Calculated properties

| Crystal | Space group | Method | Result |
|---|---|---|---|
| CaGdCuSeS2 | Cmcm | DFT-r2SCAN | mean Bader charge (Ca) 1.54 e; mean Bader charge (Gd) 1.88 e; mean Bader charge (Cu) 0.33 e; mean Bader charge (Se) -1.19 e; mean Bader charge (S) -1.28 e |
| La6Ir3Ge | P21/m, #11 | DFT-r2SCAN | mean Bader charge (La) 1.30 e; mean Bader charge (Ir) -1.99 e; mean Bader charge (Ge) -1.80 e |
| Ba5Sb | P4/mmm, #123 | DFT-r2SCAN | mean Bader charge (Ba) 0.37 e; mean Bader charge (Sb) -1.82 e |
| Ca2ScIr7P3 | Cm, #8 | DFT-r2SCAN | mean Bader charge (Ca) 1.40 e; mean Bader charge (Sc) 1.68 e; mean Bader charge (Ir) -0.56 e; mean Bader charge (P) -0.18 e |